DFT results

EuZnGe [No. 194] by r2SCAN -> average QTAIM atomic volume of Eu 20.9 Å3, average QTAIM atomic volume of Zn 19.1 Å3, average QTAIM atomic volume of Ge 28.2 Å3
C₄H₇NO₅ [No. 19] by HSE06 -> calculated energy gap 6.20 eV
Rb₂MoO₂F₄ [No. 40] by HSE06 -> calculated smallest direct band-gap energy Eg,dir 5.16 eV, calculated band-gap energy (incl. SOC) 5.11 eV
MgZrAu2Ga2 [P-6m2] by r2SCAN -> Zr quadrupolar coupling constant CQ (absolute value) 5.33 MHz, maximum zirconium nuclear quadrupole resonance (NQR) frequency 1.60 MHz, principal EFG component Vzz at the Ga site 9.32 ×10²¹ V/m², EFG asymmetry (Ga) 0.00, Ga quadrupolar coupling constant CQ (absolute value) 38.5 MHz, maximum gallium nuclear quadrupole resonance (NQR) frequency 19.3 MHz